We ran GGA-PBEsol on tetragonal BiNbO4 [P-4m2, tetragonal] (remark: doubtful) and found that its CBM effective mass is 0.69 m_0.